Calculated properties

At the r²SCAN level, Sn-site Sb (Sb<sub>Sn</sub>) (next to 3 Ge and 1 Sn) in ordered Sn<sub>0.375</sub>Ge<sub>0.375</sub>Si<sub>0.25</sub> in Pm (1 in 12) (remark: doubtful) shows a DOS within ~0.4 eV of E<sub>F</sub> of 0.151 states/eV per atom.
At the GGA-PBEsol level, a neutral O vacancy (V<sub>O</sub>) (site 2 of 2) in MgGa<sub>2</sub>HfO<sub>6</sub> in R3 (40-atom cell, from the pure elements) shows a defect formation energy of 4.92 eV.
At the r²SCAN level, Ag substituting for In in rock-salt InN in Fm-3m (1 in 16) shows a lattice constant a of 4.662 Å, an average distance from the dopant site to its 6 nearest neighbors of 2.403 Å and a volume change per atom of 0.006 %.
At the LDA level, Ag-site Mg (Mg<sub>Ag</sub>) in AgNCO in P2<sub>1</sub>/m (1 in 8) (remark: doubtful: it includes the strain energy of another functional's geometry) shows an energy of substitution of -2.25 eV.
At the GGA-PBEsol level, O-site Cl (Cl<sub>O</sub>) (3-fold site) in a sheet of MnTeMoO<sub>6</sub> (1 in 24) (remark: not the ground state; doubtful: the cells may differ in a second way, such as a distortion that only some of them made, so their differences needn't come from the stated change) shows an average distance from the dopant site to its 3 nearest neighbors of 2.475 Å.
According to HSE, the (001) NbRh<sub>8</sub> surface in I4/mmm (7.6 Å film) has a computed band-gap energy of 0.00 eV.
At the HSE level, the (10-10) ordered Ba<sub>0.5</sub>Ca<sub>0.5</sub>F surface in R-3m (11.3 Å film) (remark: doubtful: it includes the strain energy of another functional's geometry) shows a γ<sub>surf</sub> of 0.48 J m⁻².
At the HSE level, Bi substituting for S in Cd3STe2 in P3m1 (1 in 4) shows a computed largest spacing between adjacent energy levels near the Fermi level of 0.460 eV, a computed HOMO-LUMO energy gap ΔE<sub>HL</sub> of 0.460 eV, a M<sub>tot</sub> per cell of 1 Bohr magnetons and a largest on-site spin moment of 0.311 Bohr magnetons.
At the GGA-PBEsol level, InAl<sub>5</sub>P<sub>2</sub>BiAs<sub>3</sub> in P1 shows a computed band-gap energy of 0.92 eV.
At the rev-vdW-DF2 level, the (100) CaScPt<sub>2</sub>Al surface in I-4m2 (10.4 Å film) shows a work function of 3.50 eV.
According to GGA-PBEsol, ordered Hf<sub>0.5</sub>Ti<sub>0.5</sub>Nb<sub>2</sub>Ga<sub>3</sub> in C2/m has a mean atomic volume of 16.1 Å³ per atom.
According to GGA-PBEsol, Mn-site Sb (Sb<sub>Mn</sub>) in CsMnAs in P4/nmm (1 in 8) (remark: doubtful: the cell's symmetry or starting geometry may have kept it from a lower structure) has a lattice constant a of 4.167 Å, a c of 12.36 Å and a volume change per atom of 3.163 %.
According to r²SCAN, Zn-site In (In<sub>Zn</sub>) (next to 12 Zn) in TaZn<sub>7</sub> in Fm-3m (1 in 28) has a DOS within ~0.4 eV of E<sub>F</sub> of 0.295 states/eV per atom.
According to r²SCAN, Ag-site Zn (Zn<sub>Ag</sub>) (next to 2 Ag, 6 Ca and 1 Sr) in ordered Sr<sub>0.25</sub>Ca<sub>0.75</sub>Ag in Pmm2 (1 in 16) has a lattice constant a of 4.202 Å, a lattice parameter b of 4.636 Å, a c of 11.50 Å, an average distance from the dopant site to its 9 nearest neighbors of 3.119 Å and a volume change per atom of -0.058 %.
According to optB88-vdW, a neutral Sc-on-Y antisite defect (Sc<sub>Y</sub>) in YScSe<sub>2</sub> in P-3m1 (36-atom cell) has a DOS within ~0.4 eV of E<sub>F</sub> of 0.679 states/eV per atom.
According to GGA-PBEsol, the (110) surface of CoPtCu2 in P4mm (5.6 Å film) has a γ<sub>surf</sub> of 2.26 J m⁻².
According to HSE, Lu<sub>3</sub>ScH<sub>4</sub>O<sub>4</sub>Se<sub>4</sub> in Cm has a mean atomic volume of 15.7 Å³ per atom.
According to PBEsol0, a neutral P vacancy (4-fold site) in Na3Ca3InP4 in P63mc (44-atom cell) (remark: doubtful) has a M<sub>tot</sub> per cell of 0.500 Bohr magnetons and a largest on-site spin moment of 0.011 Bohr magnetons.
According to HSE, the (010) LiSrAs surface in Pnma (9.0 Å film) has an E<sub>vac</sub> − E<sub>CBM</sub> of 1.83 eV.
According to PBEsol+DMFT, a neutral Cr vacancy (V<sub>Cr</sub>) in CrN<sub>2</sub> in P6<sub>3</sub>/mmc (54-atom cell) has a largest paramagnetic-state d-shell local moment at long times of 0.121 Bohr magnetons and a largest instantaneous d-shell magnetic moment of 1.849 Bohr magnetons.
According to HSE, ordered Ba<sub>0.25</sub>Sr<sub>0.75</sub>Se<sub>0.25</sub>Te<sub>0.75</sub> in Amm2 has a mean atomic volume of 37.3 Å³ per atom.
At the r2SCAN+D3(BJ)-ATM level, a sheet of InGa2TeSe2 in Cm (1 layer) shows an average electron effective mass of 0.18 m0.
According to SevenNet-l3i5 (machine-learned potential), WNi2Cu in P4/mmm has a ΔE<sub>f</sub> of -0.04 eV atom⁻¹.
At the r²SCAN level, Sn-site In (In<sub>Sn</sub>) in Au<sub>2</sub>Zn<sub>3</sub>Sn<sub>2</sub> in P6<sub>3</sub>/mmc (1 in 12) shows a lattice constant a of 4.489 Å, a c of 15.83 Å, an average distance from the dopant site to its 7 nearest neighbors of 2.893 Å and a volume change per atom of -0.389 %.
At the HSE level, Sn<sub>5</sub>GeSe<sub>6</sub> in C2/m shows a computed band-gap energy of 0.00 eV.
According to HISS, the (001) ordered InGa<sub>0.5</sub>Al<sub>0.5</sub>Se<sub>3</sub> surface in C2/c (7.9 Å film) has an E<sub>vac</sub> − E<sub>CBM</sub> of 4.06 eV.
At the GGA-PBEsol level, the (010) ordered InAs<sub>0.2</sub>Sb<sub>0.8</sub> surface in Cm (6.8 Å film) shows a γ<sub>surf</sub> of 0.47 J m⁻².
At the HSE06+D3(BJ) level, a neutral Hf vacancy (next to 2 S and 4 Se) in Hf4SSe4Te3 in P1 (24-atom cell) (remark: doubtful: the cell, or its vacuum, may be too small for this result) shows a DOS within ~0.4 eV of E<sub>F</sub> of 0.255 states/eV per atom.
At the r²SCAN level, the neutral O self-interstitial (O<sub>i</sub>) in ordered Ge<sub>0.5</sub>Si<sub>0.5</sub>O<sub>2</sub> in P-42<sub>1</sub>m (24-atom cell, from the pure elements) shows a defect formation energy of 4.59 eV.
According to GGA-PBEsol, MnFe<sub>3</sub>N<sub>4</sub> in I-42m has a DOS within ~0.4 eV of E<sub>F</sub> of 0.800 states/eV per atom.
According to r2SCAN+rVV10, the (110) ordered ZrIn<sub>0.5</sub>Al<sub>0.5</sub> surface in P4/mmm (8.6 Å film) has a DOS within ~0.2 eV of E<sub>F</sub> of 0.808 states/eV per atom.
At the r²SCAN level, the (10-10) CdO surface in P6<sub>3</sub>/m (4.9 Å film) shows an E<sub>vac</sub> − E<sub>CBM</sub> of 4.42 eV.